Calculations on Re3MnIr4 in Pmma with r2SCAN yield a volume per atom of 14.2 Å³ per atom.